DFT results

HISS gives the O-site Cl dopant in low-density a-InGaZnO4 (5.53 g/cc) (nearest neighbors of the original O atom: Ga (1.86 Å), Zn (1.94 Å), In (2.32 Å), In (2.40 Å)) (remark: a learned potential made the glass; not checked against measurements; one site in one model; one of its charges may have a lower form; the ion has left its site, so it's more like an interstitial near a neutral vacancy; includes a lasting rearrangement of the glass; a lower form of another sort isn't counted) a transition level below conduction band (+1/-1) of 0.00 eV.
HSE06 hybrid DFT gives O interstitial in amorphous In-Ga-Zn-O (In:Ga:Zn = 1:1:2) (where the defect of charge 0 is a peroxide species, each O coordinated to Ga and Zn, the first at 1.93 and 2.04 Å, the second at 1.89 and 1.97 Å, respectively) (remark: a learned potential made the glass; not checked against measurements, and a related check on crystals missed; a single hole may be bound too weakly; one site in one model) a transition level below conduction band (-1/-2) of 1.58 eV and a transition level above valence band (-1/-2) of 0.85 eV.
HISS gives O interstitial in amorphous In-Zn-O (In:Zn = 5:1) (site hosting a peroxo group at defect charge 0, one O having In neighbors at 2.26 and 2.33 Å, its partner Zn at 2.06 Å and In at 2.29 and 2.36 Å) (remark: a learned potential made the glass; not checked against measurements, and a related check on crystals missed; a single hole may be bound too weakly; one site in one model; includes a lasting rearrangement of the glass; a lower form of another sort isn't counted) a transition level below conduction band (-1/-2) of 1.51 eV and a transition level above valence band (-1/-2) of 1.13 eV.
HSE06 hybrid DFT gives O vacancy in amorphous In–W–O with a cation ratio In:W of 5:1 (average of 6 O sites with 3 nearest-neighbor In) (remark: a learned potential made the glass; not checked against measurements; the RPA puts such levels lower in energy; single trapped electrons weren't searched, and may be lower in hybrids; leaves out sites that trap nothing; at some sites another trap is over 1 eV lower) a transition level below conduction band (+2/0) of 0.37 eV.
r2SCAN meta-GGA predicts that the N_O defect in a-In-Ga-Zn-O with a cation ratio of In:Ga:Zn = 2:2:1 (O site originally coordinated by two Ga at 1.86 and 1.92 Å and one In at 2.17 Å) (remark: a learned potential made the glass; not checked against measurements, and a related check on crystals missed; a single hole may be bound too weakly; one site in one model) has a transition level below conduction band (+1/0) of 0.69 eV and a transition level above valence band (+1/0) of 0.70 eV.
HSE06 (relaxed in HSE06) gives an O vacancy in amorphous In-Ga-Zn oxide (In:Ga:Zn = 10:1:1) (177-atom sample no. 1) (remark: a learned potential made the glass; not checked against measurements; the RPA puts such levels lower in energy) a transition level below conduction band (+2/0, between each charge's most stable site) of -0.67 eV.
r2SCAN meta-GGA predicts that an O vacancy in amorphous In-Al oxide (In:Al = 2:1) (mean over sites) (remark: a learned potential made the glass; not checked against measurements; the RPA puts such levels lower in energy; leaves out sites that trap nothing, so probably too deep for the whole film; some of its traps are shallow in r2SCAN, and may ionise in a larger cell) has a transition level below conduction band (+2/0) of -0.38 eV, a transition level below conduction band (+2/0, after any downhill hop at each charge) of -0.46 eV and a transition level below conduction band (+2/0, with both charges kept at one site) of -0.03 eV.
DD-PBE0 gives interstitial O in amorphous Ga-Zn oxide (Ga:Zn = 1:1) (at a site where it rests at charge 0 as a peroxide ion, with O bonded to Zn at 1.96 Å, Zn at 2.07 Å, and O bonded to Zn at 2.03 Å, Zn at 2.16 Å, Zn at 2.19 Å, Zn at 2.42 Å) (remark: a learned potential made the glass; not checked against measurements, and a related check on crystals missed; a single hole may be bound too weakly; one site in one model; may include the glass's own relaxation; a lower form of another sort isn't counted) a transition level below conduction band (0/-1) of 1.50 eV, a transition level below conduction band (-1/-2) of 2.67 eV, a transition level above valence band (0/-1) of 2.54 eV and a transition level above valence band (-1/-2) of 1.37 eV.
DD-PBE0 gives F on O's site in amorphous In-Ga-Zn oxide (In:Ga:Zn = 3:1:1) (at an O site originally bonded to In at 2.06 Å, In at 2.06 Å, In at 2.17 Å) (remark: a learned potential made the glass; not checked against measurements; one site in one model; one of its charges may have a lower form; it settled at another place or with other bonds; includes a lasting rearrangement of the glass) a transition level below conduction band (+1/-1) of -0.25 eV.
HSE06 hybrid DFT predicts that H interstitial in amorphous In-Sn-Zn-O (In:Sn:Zn = 4:1:1) (150-atom supercell, sample 1) (remark: a learned potential made the glass; not checked against measurements; the RPA puts such levels lower in energy) has a transition level below conduction band (+1/-1, between each charge's most stable site, counting only the hydride at -1) of -1.20 eV and a transition level below conduction band (+1/-1, between each charge's most stable site) of -0.84 eV.
HSE06 hybrid DFT gives self-trapped holes (a peroxide at charge +2) in amorphous Ga-Zn oxide (Ga:Zn = 2:1) (within a few Å of a VBM O site, initial bond lengths: O–Ga 1.82 Å, O–Zn 1.85 and 1.91 Å) (remark: a learned potential made the glass; not checked against measurements, and a related check on crystals missed; one site in one model) a transition level below conduction band (+2/0) of 2.35 eV and a transition level above valence band (+2/0) of 0.81 eV.
r2SCAN meta-GGA gives F on O's site in amorphous In-Ga-Zn oxide (In:Ga:Zn = 5:1:3) (at an O site originally bonded to Ga at 1.92 Å, Zn at 2.14 Å, In at 2.26 Å, In at 2.28 Å) (remark: a learned potential made the glass; not checked against measurements; one site in one model; one of its charges may have a lower form; in a larger cell the conduction band may take its electrons) a transition level below conduction band (+1/-1) of -1.07 eV.
DD-RSH-CAM gives an Y-on-Hf substitution in HZO (P-1, triclinic) (atomically ordered alloy) (remark: this method missed its lab check) a transition level below conduction band (+1/-1) of 4.98 eV.
HSE06 hybrid DFT gives a La-on-Al substitution in ScAl7N8 (Cm, monoclinic) (ordered compound, not a random alloy, Wyckoff site 2a, 4 × N at d_avg = 1.91 Å) (remark: less sure for a partly filled d or f shell; a charge may not be stable; the host's gap may be too narrow) a transition level below conduction band (0/-1) of 0.08 eV.
r2SCAN meta-GGA predicts that substitutional F on the O site in amorphous Ga-Zn-O (Ga:Zn = 5:1) (O site originally coordinated by two Ga at 1.81 and 1.92 Å and one Zn at 2.02 Å) (remark: a learned potential made the glass; not checked against measurements; one site in one model; the ion has left its site, so it's more like an interstitial near a neutral vacancy) has a transition level below conduction band (+1/-1) of -0.61 eV.
DD-PBE0 predicts that the F_O defect in a-In-Ga-Zn-O with a cation ratio of In:Ga:Zn = 2:3:1 (O site with bonds of 1.91 Å to Ga, 1.95 and 1.98 Å to Zn and 2.20 Å to In before substitution) (remark: a learned potential made the glass; not checked against measurements; one site in one model; one of its charges may have a lower form; the ion has left its site, so it's more like an interstitial near a neutral vacancy; a lower form of another sort isn't counted) has a transition level below conduction band (+1/-1) of -0.09 eV.